crystal	symmetry	theory	cell volume per atom [Å^3/atom]
triclinic HgCd₃In₂As₂S₄	P1, no. 1	hybrid DFT (HSE06)	26.7